First-principles data

SrSb3 (space group C2/m) | MACE-MPA-0 (machine-learned potential) | bulk modulus K 32 GPa
orthorhombic indium monosulfide | DFT-PBEsol | bulk modulus K 33 GPa
ordered Ta₁.₅Nb₀.₅Ni (space group Fmm2, orthorhombic) | DFT-PBEsol | bulk modulus K 227 GPa
La₂PdCuGe₂ (space group P-6m2, hexagonal) | HISS | bulk modulus K 87 GPa
NaBeP (space group P-6m2, hexagonal) | DFT-PBEsol | bulk modulus K 53 GPa
NaGeP (space group R3m, rhombohedral) | DFT (LDA) | bulk modulus K 46 GPa
Cs₃Rb₂AuSb₂ (space group R-3m, rhombohedral) | DFT-PBEsol | bulk modulus K 15 GPa
Pb₂CdSnSe₄ (space group P2/m, monoclinic) | DFT-PBEsol | bulk modulus K 57 GPa